Relaxed structures from a DFT study of interstitial H in amorphous In-Hf-Zn oxide (In:Hf:Zn = 3:1:2)

They can include metastable forms and reference structures, such as a clean host or a free molecule. Learned potentials proposed many of the starting structures, and made any amorphous part.

A periodic cell (HHf10In30O85Zn20, charge +1), relaxed in HSE06:
146
Lattice="12.2257 0 0 0 12.2257 0 0 0 12.2257" pbc="T T T"
Hf 6.913 0.537 0.081
Zn 11.346 2.071 0.123
O 5.903 2.891 0.083
O 10.63 3.906 0.131
Zn 9.38 6.503 0.493
In 3.147 6.699 0.476
In 6.365 6.655 0.465
O 4.811 8.061 0.518
In 2.786 2.842 0.649
O 7.963 5.211 0.679
O 4.81 5.268 0.722
O 10.535 9.42 0.779
O 8.779 11.754 0.804
O 2.812 0.705 0.936
In 0.119 4.723 0.851
O 8.266 2.075 1.119
O 0.809 2.479 1.149
In 8.321 9.737 1.085
O 2.125 4.973 1.153
In 2.306 9.782 1.195
O 11.204 6.589 1.27
O 11.306 0.46 1.352
Zn 5.375 3.753 1.819
O 6.02 0.585 1.851
O 4.154 10.327 2.047
Hf 0.981 0.588 2.2
In 8.691 3.974 2.171
O 2.65 7.93 2.234
O 0.731 10.728 2.158
In 9.491 0.796 2.395
Zn 4.762 8.548 2.533
In 4.189 0.093 2.57
O 3.636 3.047 2.614
O 6.478 7.142 2.607
Zn 11.206 9.914 2.641
O 0.048 4.539 3.004
O 8 9.461 3.046
H 5.957 6.466 3.055
O 9.892 2.714 3.182
O 6.817 3.622 3.172
In 2.178 4.506 3.252
Zn 6.66 1.64 3.355
O 9.234 5.775 3.375
In 11.241 6.365 3.355
O 2.425 0.06 3.609
O 10.122 11.306 3.672
O 0.268 1.438 3.921
In 8.225 7.536 3.888
O 10.702 8.358 3.853
O 3.601 5.745 3.963
O 8.084 0.696 4.274
O 4.991 1.221 4.305
In 2.464 7.596 4.252
In 11.439 3.14 4.415
O 4.586 8.113 4.464
O 0.605 6.615 4.68
Hf 8.234 10.724 4.717
Zn 11.203 0.087 4.942
Zn 7.153 4.446 4.862
Zn 2.082 10.969 4.947
In 3.903 2.785 5.072
O 6.309 10.979 5.127
O 1.973 3.629 5.205
O 7.004 6.359 5.335
O 1.336 9.166 5.275
O 8.226 8.835 5.593
Zn 5.251 9.446 5.596
In 4.746 6.259 5.68
In 11.628 8.261 5.72
Zn 1.415 1.459 5.849
O 5.318 4.131 5.816
O 10.477 1.73 5.865
O 11.437 4.559 5.928
O 0.575 11.855 5.892
In 5.015 0.079 6.119
Hf 8.423 1.439 6.231
O 8.328 3.565 6.2
O 3.618 10.456 6.172
O 2.851 6.915 6.364
O 9.005 11.592 6.363
O 3.28 1.253 6.499
In 1.157 5.46 6.464
O 9.791 6.919 6.679
O 6.468 1.437 6.936
Hf 7.622 7.48 7.011
In 2.384 8.862 7.141
Hf 9.87 4.821 7.15
O 6.042 8.725 7.259
O 0.328 7.346 7.433
O 10.899 9.476 7.383
Zn 0.033 10.914 7.472
Zn 11.323 1.841 7.644
O 0.969 2.208 7.623
In 6.351 4.159 7.651
O 5.497 6.162 7.713
O 8.001 5.476 7.958
Zn 2.889 12.21 8.135
O 8.574 1.167 8.259
O 1.749 10.55 8.337
O 4.854 11.942 8.274
O 11.272 0.038 8.427
O 1.779 4.818 8.391
In 9.391 11.319 8.42
O 10.405 3.342 8.51
Zn 5.657 10.197 8.455
Hf 10.737 7.809 8.583
O 10.868 5.764 8.673
O 8.513 7.971 8.882
O 7.333 11.146 9.013
Hf 6.461 0.945 9.096
O 2.833 8.144 9.076
O 5.787 3.027 9.225
Hf 1.773 2.941 9.29
In 4.777 7.195 9.388
In 1.593 6.485 9.648
O 2.167 0.882 9.769
Zn 9.427 2.011 9.807
O 12.215 8.252 9.894
Zn 0.235 0.331 9.995
In 8.201 6.04 9.987
O 5.669 8.96 10.024
O 9.671 10.213 10.227
Hf 10.918 4.53 10.314
In 1.688 9.67 10.284
O 0.209 3.145 10.355
O 8.867 4.066 10.405
In 7.72 9.463 10.37
O 6.242 5.973 10.568
O 3.479 6.053 10.627
O 7.751 1.413 10.677
O 5.385 0.451 10.873
O 10.739 1 10.88
O 3.143 3.191 10.883
In 4.963 4.208 10.935
O 10.03 6.6 10.863
O 0.281 5.756 11.118
Zn 3.458 0.221 11.22
O 0.364 11.016 11.171
O 3.21 10.494 11.513
Zn 7.771 3.293 11.79
Zn 5 9.781 11.798
In 11.732 7.875 11.908
In 10.638 11.302 11.866
O 1.602 8.26 12.031
O 6.779 10.589 12.047
O 7.98 7.991 12.18

A periodic cell (HHf10In30O85Zn20, charge +1), relaxed in r2SCAN:
146
Lattice="12.2257 0 0 0 12.2257 0 0 0 12.2257" pbc="T T T"
Hf 6.858 0.651 0.07
Zn 11.367 2.089 0.146
O 10.592 3.901 0.126
O 4.781 8.043 0.279
Zn 9.368 6.571 0.503
In 3.118 6.69 0.5
In 6.329 6.611 0.558
O 7.977 5.247 0.69
In 2.869 2.971 0.819
O 4.752 5.171 0.827
O 10.532 9.443 0.805
O 8.774 11.791 0.795
In 0.08 4.718 0.889
O 2.87 0.788 0.999
O 8.301 2.134 1.134
In 8.286 9.771 1.057
O 0.836 2.52 1.16
In 2.314 9.834 1.221
O 2.059 5.062 1.336
O 11.158 6.604 1.316
O 11.317 0.513 1.401
O 6.098 0.529 1.919
O 4.161 10.374 2.087
Hf 0.997 0.654 2.241
In 8.601 4.014 2.235
Zn 4.909 8.669 2.202
O 0.744 10.778 2.189
O 2.863 7.979 2.269
In 9.459 0.821 2.402
In 4.226 0.138 2.615
O 6.242 7.283 2.611
Zn 11.228 9.942 2.643
Zn 4.957 4.564 2.66
O 3.46 3.125 2.86
O 12.046 4.453 3.001
O 8.024 9.488 3.028
O 6.695 3.747 3.239
Zn 6.629 1.76 3.318
O 9.688 2.713 3.359
O 9.148 5.821 3.425
In 11.195 6.359 3.426
In 1.949 4.631 3.455
O 2.435 0.073 3.647
O 10.128 11.317 3.662
In 7.971 7.51 3.793
H 5.306 7.505 3.892
O 10.85 8.383 3.864
O 0.273 1.465 3.979
O 3.799 5.582 3.977
In 2.541 7.617 4.249
O 8.019 0.686 4.271
O 5.006 1.249 4.327
In 11.334 3.115 4.48
O 0.865 6.362 4.456
O 4.732 7.939 4.592
Hf 8.229 10.756 4.665
Zn 2.063 10.926 4.911
Zn 11.188 0.055 4.965
Zn 7.185 4.435 4.95
In 3.822 2.775 5.082
O 6.293 10.938 5.122
O 1.312 9.117 5.236
O 1.905 3.678 5.365
O 6.971 6.338 5.443
O 8.271 8.834 5.525
Zn 5.298 9.415 5.645
In 11.523 8.402 5.79
Zn 1.37 1.429 5.899
O 10.498 1.702 5.919
O 5.347 4.014 5.88
O 11.359 4.664 5.899
In 4.722 6.09 5.893
O 0.562 11.8 5.895
In 5 0.058 6.1
O 3.614 10.329 6.094
Hf 8.416 1.42 6.218
O 8.347 3.552 6.276
O 2.839 6.918 6.318
O 9.046 11.572 6.318
O 3.241 1.196 6.511
In 1.116 5.483 6.506
O 9.839 6.981 6.738
O 6.486 1.368 6.946
Hf 7.746 7.528 6.971
Hf 9.858 4.835 7.207
In 2.337 8.835 7.162
O 6.044 8.581 7.256
O 0.325 7.415 7.371
O 10.864 9.534 7.502
Zn 0.069 10.943 7.532
Zn 11.326 1.835 7.699
O 0.977 2.193 7.688
In 6.373 4.083 7.731
O 5.215 5.878 7.926
O 7.971 5.531 7.973
Zn 2.908 0.01 8.189
O 8.627 1.131 8.229
O 4.85 11.86 8.24
O 1.74 4.834 8.432
Zn 5.65 10.118 8.39
O 1.784 10.561 8.354
In 9.428 11.271 8.392
O 11.298 0.044 8.475
O 10.41 3.353 8.531
O 10.94 5.777 8.686
Hf 10.712 7.813 8.689
O 8.524 7.991 8.9
O 7.348 11.064 8.918
Hf 6.49 0.862 9.088
O 2.821 8.13 9.112
O 5.813 2.898 9.261
Hf 1.789 2.962 9.348
In 4.74 7.13 9.517
In 1.571 6.478 9.719
O 2.18 0.893 9.809
Zn 9.439 1.979 9.803
O 0.03 8.232 9.923
Zn 0.263 0.349 10.041
In 8.147 6.079 10.035
O 5.674 8.939 9.966
O 9.706 10.181 10.24
Hf 10.906 4.535 10.342
In 1.705 9.682 10.312
O 0.212 3.173 10.387
O 8.842 4.087 10.386
In 7.72 9.479 10.37
O 7.831 1.255 10.63
O 6.203 5.897 10.662
O 3.403 5.998 10.714
O 5.367 0.406 10.836
O 10.027 6.649 10.834
O 10.775 1.027 10.896
O 3.139 3.167 10.989
In 5.026 4.066 11.013
O 0.249 5.769 11.193
O 0.368 11.021 11.209
Zn 3.45 0.309 11.286
O 3.204 10.552 11.541
Zn 4.993 9.836 11.653
Zn 7.828 3.341 11.823
In 10.621 11.331 11.881
In 11.728 7.907 11.969
O 6.751 10.603 12.016
O 1.592 8.289 12.113
O 6.032 2.712 12.211
O 7.957 7.98 12.174

A periodic cell (HHf10In30O85Zn20, charge +1), relaxed in HSE06:
146
Lattice="12.2257 0 0 0 12.2257 0 0 0 12.2257" pbc="T T T"
Hf 6.86 0.658 0.069
Zn 11.384 2.088 0.141
O 10.614 3.899 0.117
O 4.777 8.031 0.281
Zn 9.364 6.553 0.502
In 3.115 6.688 0.505
In 6.334 6.615 0.558
O 7.971 5.238 0.725
In 2.846 2.974 0.825
O 4.76 5.182 0.824
O 10.534 9.446 0.784
O 8.78 11.791 0.797
In 0.076 4.729 0.895
O 2.864 0.8 1.002
In 8.293 9.774 1.052
O 8.284 2.135 1.17
O 0.835 2.524 1.174
In 2.305 9.824 1.211
O 2.052 5.068 1.339
O 11.166 6.609 1.304
O 11.318 0.519 1.406
O 6.068 0.524 1.902
O 4.142 10.37 2.071
Hf 0.997 0.655 2.247
Zn 4.882 8.657 2.201
O 0.751 10.785 2.162
In 8.569 4.019 2.281
O 2.845 7.973 2.27
In 9.467 0.827 2.397
In 4.212 0.125 2.607
O 6.24 7.29 2.606
Zn 11.229 9.954 2.626
Zn 4.947 4.57 2.658
O 3.45 3.143 2.857
O 12.053 4.473 3.007
O 8.05 9.481 3.018
Zn 6.62 1.739 3.307
O 9.707 2.722 3.341
O 6.681 3.743 3.268
O 9.157 5.857 3.408
In 11.2 6.378 3.405
In 1.949 4.638 3.459
O 2.432 0.063 3.639
O 10.13 11.328 3.66
In 7.948 7.508 3.79
H 5.293 7.508 3.896
O 10.91 8.392 3.866
O 0.279 1.48 3.987
O 3.793 5.593 3.982
In 2.537 7.605 4.249
O 8.028 0.691 4.269
O 4.99 1.247 4.32
In 11.332 3.122 4.473
O 0.86 6.364 4.461
O 4.722 7.948 4.584
Hf 8.236 10.755 4.658
Zn 2.084 10.936 4.939
Zn 11.191 0.068 4.966
Zn 7.145 4.421 4.991
In 3.823 2.771 5.082
O 6.301 10.947 5.11
O 1.349 9.111 5.253
O 1.932 3.697 5.363
O 6.946 6.337 5.445
O 8.26 8.818 5.502
Zn 5.313 9.418 5.637
In 11.573 8.403 5.778
Zn 1.373 1.424 5.907
O 10.498 1.705 5.916
O 5.318 4.02 5.917
O 11.37 4.632 5.921
In 4.708 6.098 5.895
O 0.563 11.795 5.895
In 5.018 0.066 6.098
O 3.634 10.331 6.113
Hf 8.42 1.417 6.221
O 8.355 3.545 6.266
O 2.836 6.92 6.316
O 9.038 11.565 6.32
O 3.251 1.188 6.494
In 1.116 5.476 6.507
O 9.82 6.957 6.736
O 6.493 1.359 6.945
Hf 7.747 7.522 6.965
Hf 9.851 4.821 7.205
O 6.064 8.596 7.246
In 2.373 8.838 7.164
O 0.308 7.386 7.351
O 10.878 9.516 7.473
Zn 0.069 10.938 7.534
Zn 11.332 1.843 7.696
O 0.987 2.194 7.694
In 6.327 4.122 7.766
O 5.199 5.915 7.929
O 7.951 5.518 7.973
Zn 2.92 0.003 8.189
O 8.623 1.124 8.231
O 4.861 11.864 8.233
O 1.737 4.841 8.435
Zn 5.667 10.119 8.394
O 1.786 10.547 8.353
In 9.421 11.282 8.392
O 11.291 0.042 8.464
O 10.403 3.347 8.54
O 10.919 5.766 8.685
Hf 10.72 7.796 8.652
O 8.531 7.981 8.898
O 7.35 11.067 8.927
Hf 6.493 0.863 9.088
O 2.814 8.123 9.108
O 5.796 2.903 9.26
Hf 1.797 2.966 9.352
In 4.734 7.13 9.543
In 1.573 6.475 9.724
O 2.188 0.901 9.806
Zn 9.439 1.974 9.806
O 0.024 8.215 9.912
Zn 0.262 0.343 10.029
In 8.153 6.075 10.024
O 5.682 8.926 9.966
O 9.684 10.209 10.234
Hf 10.91 4.537 10.345
In 1.695 9.671 10.308
O 0.218 3.17 10.38
O 8.848 4.099 10.396
In 7.723 9.479 10.369
O 7.827 1.262 10.63
O 6.212 5.885 10.664
O 3.392 6.021 10.725
O 5.373 0.404 10.84
O 10.021 6.635 10.842
O 10.781 1.021 10.899
O 3.145 3.187 11.007
In 5.039 4.053 11.037
O 0.252 5.766 11.189
O 0.351 11.005 11.179
Zn 3.451 0.298 11.289
O 3.195 10.538 11.533
Zn 4.996 9.827 11.655
Zn 7.856 3.352 11.851
In 10.618 11.332 11.869
In 11.721 7.901 11.951
O 6.765 10.592 12.013
O 1.577 8.29 12.112
O 6.053 2.713 12.207
O 7.956 7.98 12.183

A periodic cell (HHf10In30O85Zn20, charge +1), relaxed in r2SCAN:
146
Lattice="12.2257 0 0 0 12.2257 0 0 0 12.2257" pbc="T T T"
Hf 6.887 0.482 0.031
Zn 10.495 2.099 0.22
O 10.676 3.999 0.186
In 3.118 6.605 0.165
Zn 9.369 6.519 0.469
In 6.307 6.581 0.483
O 7.941 5.187 0.571
O 4.686 7.978 0.57
O 4.629 5.112 0.7
In 3.686 2.753 0.839
In 0.311 4.556 0.818
O 10.594 9.432 0.816
O 8.857 11.756 0.826
O 3.038 0.701 1.009
O 8.492 2.148 0.984
In 8.398 9.711 1.11
O 11.136 6.575 1.24
In 2.256 9.911 1.221
O 11.379 0.93 1.509
O 1.526 2.868 1.522
O 1.827 5.782 1.542
O 6.09 0.576 1.849
H 1.596 7.399 2.047
O 0.686 10.988 2.056
Hf 1.087 0.838 2.225
In 8.67 4.044 2.164
O 4.136 10.113 2.185
In 9.461 0.77 2.513
O 1.709 8.256 2.526
O 6.269 6.813 2.596
Zn 5.006 8.408 2.59
Zn 5.117 4.938 2.681
Zn 11.356 9.919 2.68
In 4.307 12.116 2.665
O 3.904 3.275 2.895
O 12.116 4.502 3.01
O 7.827 9.382 3.02
O 6.784 3.74 3.159
In 2.069 4.401 3.203
Zn 6.592 1.782 3.306
In 11.255 6.425 3.309
O 9.642 2.715 3.377
O 9.216 5.8 3.359
O 2.463 0.061 3.617
O 10.126 11.273 3.684
In 7.941 7.404 3.786
O 3.597 5.764 3.854
O 10.808 8.425 3.869
O 0.351 1.514 4.021
O 7.999 0.64 4.244
O 5.032 1.126 4.3
In 11.334 3.132 4.423
In 2.425 7.6 4.357
O 4.554 8.092 4.483
Hf 8.205 10.634 4.709
O 0.57 6.565 4.776
Zn 11.25 0.04 4.926
Zn 7.277 4.395 4.866
In 3.922 2.735 5.037
Zn 2.057 10.985 4.966
O 6.288 10.889 5.131
O 1.994 3.66 5.232
O 7.018 6.283 5.393
O 1.292 9.185 5.378
O 8.185 8.743 5.552
In 4.765 6.203 5.654
Zn 5.219 9.389 5.665
O 5.344 4.093 5.763
In 11.589 8.205 5.805
Zn 1.404 1.511 5.887
O 10.474 1.647 5.887
O 0.577 11.866 5.939
O 11.43 4.487 5.992
In 5.003 0.025 6.122
Hf 8.418 1.37 6.188
O 3.607 10.44 6.166
O 8.338 3.521 6.269
In 1.186 5.35 6.45
O 2.885 6.872 6.396
O 8.96 11.52 6.351
O 3.277 1.234 6.494
O 9.846 6.937 6.77
O 6.465 1.404 6.915
Hf 7.633 7.446 7.031
Hf 9.911 4.812 7.221
In 2.364 8.875 7.186
O 6.016 8.676 7.331
O 10.886 9.467 7.491
Zn 0.038 10.917 7.521
Zn 11.353 1.811 7.648
In 6.425 4.081 7.58
O 0.412 7.345 7.568
O 1.004 2.147 7.718
O 5.554 6.1 7.685
O 8.04 5.453 7.998
Zn 2.864 0.041 8.148
O 8.564 1.108 8.233
O 4.844 11.915 8.276
O 1.78 4.742 8.382
O 1.762 10.592 8.372
In 9.413 11.248 8.409
O 11.273 0.032 8.492
O 10.43 3.308 8.548
Zn 5.628 10.178 8.513
O 10.958 5.743 8.712
Hf 10.693 7.808 8.723
O 8.473 7.941 8.917
O 7.344 11.091 9.03
Hf 6.479 0.892 9.06
O 2.862 8.187 9.109
O 5.815 2.974 9.175
In 4.795 7.196 9.283
Hf 1.807 2.936 9.405
In 1.501 6.522 9.456
O 2.195 0.874 9.829
Zn 9.399 2 9.754
In 8.185 5.989 10.042
O 0.003 8.289 9.973
Zn 0.218 0.445 10.074
O 5.644 8.937 10.08
O 9.706 10.1 10.222
In 1.715 9.713 10.313
O 0.203 3.096 10.426
O 8.881 4.012 10.445
Hf 10.952 4.502 10.352
O 3.472 5.962 10.42
In 7.714 9.413 10.403
O 6.202 5.956 10.586
O 7.744 1.384 10.66
O 5.4 0.34 10.84
In 4.96 4.164 10.797
O 10.05 6.626 10.815
O 10.646 0.965 10.914
O 3.146 3.172 11
O 0.374 5.731 11.114
O 0.413 11.091 11.215
Zn 3.467 0.242 11.251
O 3.243 10.519 11.58
Zn 7.634 3.296 11.779
Zn 4.993 9.717 11.845
In 10.662 11.239 11.831
In 11.831 7.807 11.977
O 1.694 8.299 12.068
O 6.782 10.552 12.102
O 5.785 2.722 12.215
O 7.95 7.963 12.195

A periodic cell (HHf10In30O85Zn20, charge +1), relaxed in HSE06:
146
Lattice="12.2257 0 0 0 12.2257 0 0 0 12.2257" pbc="T T T"
Hf 6.887 0.467 0.03
Zn 10.495 2.097 0.244
O 10.711 3.993 0.171
In 3.121 6.61 0.164
Zn 9.373 6.5 0.47
In 6.313 6.584 0.48
O 7.939 5.181 0.603
O 4.687 7.973 0.555
O 4.636 5.134 0.698
In 3.67 2.759 0.838
In 0.315 4.568 0.831
O 10.586 9.439 0.797
O 8.86 11.756 0.834
O 3.033 0.718 1.008
O 8.49 2.156 1.01
In 8.402 9.712 1.102
O 11.151 6.586 1.236
In 2.257 9.91 1.213
O 1.522 2.877 1.531
O 1.84 5.774 1.532
O 11.38 0.955 1.552
O 6.073 0.57 1.838
O 0.697 10.992 2.031
H 1.648 7.392 2.052
Hf 1.088 0.845 2.236
In 8.641 4.051 2.203
O 4.138 10.133 2.153
In 9.461 0.779 2.52
O 1.819 8.238 2.521
O 6.261 6.83 2.582
Zn 4.966 8.405 2.58
Zn 5.104 4.943 2.674
Zn 11.345 9.941 2.662
In 4.293 12.124 2.653
O 3.893 3.279 2.888
O 12.124 4.523 3.018
O 7.87 9.38 3.014
O 6.773 3.737 3.183
In 2.074 4.407 3.205
Zn 6.581 1.767 3.3
O 9.215 5.841 3.331
In 11.255 6.439 3.303
O 9.656 2.731 3.373
O 2.458 0.048 3.61
O 10.127 11.289 3.688
In 7.909 7.403 3.78
O 3.601 5.758 3.873
O 10.879 8.436 3.87
O 0.362 1.53 4.04
O 8.008 0.651 4.244
O 5.015 1.128 4.295
In 11.341 3.141 4.415
In 2.427 7.586 4.378
O 4.546 8.09 4.485
Hf 8.215 10.635 4.704
O 0.572 6.561 4.778
Zn 11.248 0.059 4.941
Zn 7.23 4.386 4.901
In 3.921 2.741 5.034
Zn 2.066 10.985 4.984
O 6.299 10.899 5.122
O 2.01 3.679 5.226
O 6.996 6.288 5.395
O 1.321 9.169 5.402
O 8.189 8.734 5.527
Zn 5.237 9.393 5.647
In 4.754 6.209 5.67
O 5.324 4.095 5.794
In 11.624 8.203 5.802
Zn 1.41 1.502 5.892
O 10.465 1.656 5.889
O 0.576 11.854 5.941
O 11.425 4.475 5.995
In 5.011 0.029 6.115
Hf 8.415 1.368 6.197
O 3.626 10.44 6.174
O 8.317 3.515 6.282
In 1.178 5.345 6.45
O 2.883 6.876 6.403
O 8.956 11.516 6.356
O 3.287 1.232 6.479
O 9.835 6.923 6.765
O 6.467 1.381 6.917
Hf 7.65 7.448 7.021
Hf 9.899 4.796 7.219
In 2.401 8.883 7.191
O 6.041 8.679 7.31
O 10.906 9.443 7.47
Zn 0.038 10.913 7.531
In 6.399 4.108 7.607
O 0.395 7.304 7.569
Zn 11.353 1.815 7.651
O 1.007 2.146 7.715
O 5.527 6.106 7.7
O 8.025 5.452 7.995
Zn 2.875 0.033 8.15
O 8.554 1.105 8.243
O 4.851 11.912 8.269
O 1.783 4.745 8.375
O 1.768 10.577 8.375
In 9.398 11.267 8.412
O 11.26 0.029 8.492
O 10.415 3.301 8.549
Zn 5.648 10.173 8.498
O 10.927 5.728 8.71
Hf 10.705 7.786 8.695
O 8.481 7.934 8.915
O 7.342 11.092 9.037
Hf 6.472 0.89 9.062
O 2.856 8.175 9.106
O 5.802 2.979 9.174
In 4.793 7.187 9.304
Hf 1.813 2.937 9.396
In 1.506 6.515 9.447
O 2.2 0.881 9.822
Zn 9.385 2.002 9.767
In 8.196 5.981 10.03
O 12.219 8.283 9.967
Zn 0.209 0.457 10.077
O 5.65 8.925 10.068
O 9.677 10.126 10.212
In 1.696 9.706 10.312
O 0.202 3.082 10.396
Hf 10.96 4.497 10.353
O 3.475 5.969 10.429
In 7.712 9.403 10.397
O 8.886 4.016 10.459
O 6.219 5.94 10.59
O 7.726 1.39 10.67
O 5.401 0.332 10.846
In 4.959 4.163 10.809
O 10.045 6.613 10.82
O 10.636 0.964 10.933
O 3.144 3.186 11.004
O 0.382 5.725 11.097
O 0.387 11.084 11.186
Zn 3.462 0.235 11.252
O 3.226 10.51 11.569
Zn 7.635 3.298 11.802
Zn 4.989 9.714 11.834
In 10.644 11.228 11.8
In 11.83 7.792 11.959
O 1.679 8.301 12.071
O 6.795 10.543 12.093
O 5.765 2.74 12.217
O 7.949 7.965 12.196

A periodic cell (HHf10In30O85Zn20, charge -1), relaxed in r2SCAN:
146
Lattice="12.2257 0 0 0 12.2257 0 0 0 12.2257" pbc="T T T"
Hf 6.855 0.623 0.042
Zn 11.445 2.105 0.051
O 10.563 3.904 0.153
O 4.802 7.935 0.384
In 6.247 6.392 0.532
In 3.044 6.67 0.478
O 7.883 5.03 0.684
O 8.077 7.742 0.701
O 10.501 9.477 0.746
O 4.617 4.966 0.805
Zn 9.46 6.151 0.769
O 8.783 11.819 0.763
In 3.01 3.045 0.883
In 0.106 4.672 0.873
O 2.967 0.827 0.995
O 0.915 2.528 1.095
In 8.287 9.838 1.092
O 8.271 2.098 1.166
In 2.335 9.752 1.242
O 11.338 0.527 1.308
O 2.038 5.061 1.376
O 11.294 6.555 1.352
O 6.115 0.418 1.899
O 4.202 10.188 2.132
O 0.764 10.791 2.111
Hf 1.03 0.662 2.159
In 8.474 3.922 2.324
O 2.716 7.877 2.258
In 9.513 0.835 2.368
Zn 4.826 8.35 2.495
Zn 11.269 9.952 2.547
O 6.102 6.737 2.609
In 4.251 12.207 2.589
Zn 4.994 4.819 2.755
O 3.45 3.177 2.945
O 12.046 4.433 3.03
O 7.744 9.468 3.003
O 9.128 5.867 3.218
Zn 6.587 1.685 3.29
O 6.613 3.68 3.322
O 9.68 2.7 3.4
In 11.175 6.351 3.423
In 1.913 4.615 3.48
O 2.442 0.064 3.579
O 10.12 11.297 3.605
In 7.767 7.439 3.661
O 10.939 8.413 3.739
O 0.188 1.431 3.821
O 3.687 5.601 4.058
O 8.024 0.682 4.236
O 4.97 1.195 4.291
In 2.528 7.617 4.282
In 11.352 3.09 4.496
O 0.794 6.4 4.537
O 4.623 8.052 4.505
Hf 8.205 10.744 4.614
Zn 11.242 0.053 4.874
Zn 2.103 10.995 4.912
Zn 7.126 4.388 5.022
In 3.872 2.806 5.054
O 6.303 10.954 5.134
O 1.363 9.183 5.246
O 1.852 3.6 5.383
O 6.994 6.327 5.404
O 8.344 8.817 5.375
In 11.629 8.371 5.644
Zn 5.256 9.436 5.557
In 4.779 6.269 5.817
O 10.521 1.657 5.9
O 5.319 4.087 5.921
O 0.633 11.94 5.855
Zn 1.416 1.544 5.994
O 11.386 4.578 5.977
In 4.994 0.071 6.095
O 3.623 10.436 6.131
Hf 8.423 1.415 6.177
O 8.377 3.565 6.29
O 9.002 11.559 6.287
O 2.832 6.937 6.364
O 3.287 1.281 6.539
In 1.139 5.455 6.518
O 9.914 6.921 6.538
O 6.514 1.331 6.9
Hf 7.834 7.609 6.865
Hf 9.839 4.872 7.207
O 6.109 8.623 7.164
In 2.393 8.888 7.163
O 0.334 7.389 7.332
O 11.003 9.598 7.279
Zn 0.134 11.014 7.452
Zn 11.298 1.865 7.692
O 0.956 2.192 7.784
In 6.318 4.243 7.798
O 5.127 5.965 7.898
O 7.952 5.654 7.965
Zn 2.93 0.064 8.218
O 8.643 1.137 8.199
O 4.852 11.89 8.234
Zn 5.605 10.114 8.338
In 9.425 11.277 8.34
O 11.3 0.047 8.414
O 1.801 10.609 8.359
O 10.424 3.396 8.542
O 1.682 4.837 8.462
Hf 10.817 7.92 8.47
O 8.769 8.244 8.568
O 10.77 5.883 8.751
O 7.324 11.059 8.87
Hf 6.51 0.84 9.044
O 2.76 8.164 9.11
O 5.813 2.869 9.188
Hf 1.751 3 9.433
In 4.683 7.121 9.557
In 1.497 6.53 9.697
O 2.19 0.918 9.838
Zn 9.422 2.026 9.768
O 12.185 8.273 9.896
O 5.513 8.986 9.925
Zn 0.261 0.36 9.971
In 8.102 6.275 10.047
In 7.693 9.423 10.235
O 9.686 10.268 10.189
O 8.778 4.151 10.345
In 1.693 9.702 10.333
Hf 10.821 4.595 10.368
O 0.167 3.216 10.461
O 7.84 1.255 10.607
O 6.097 5.759 10.639
O 3.286 6.05 10.712
O 5.384 0.378 10.802
O 10.768 1.056 10.828
O 3.131 3.173 11.003
In 5.057 3.92 10.967
O 9.961 6.567 11.11
O 0.215 5.782 11.175
O 0.372 11.074 11.169
Zn 3.47 0.288 11.305
O 3.22 10.526 11.59
Zn 7.855 3.302 11.808
Zn 5.002 9.73 11.754
In 10.61 11.357 11.813
H 8.198 7.808 11.941
In 11.62 7.86 11.935
O 6.773 10.525 11.993
O 1.52 8.298 12.081
O 6.038 2.61 12.208
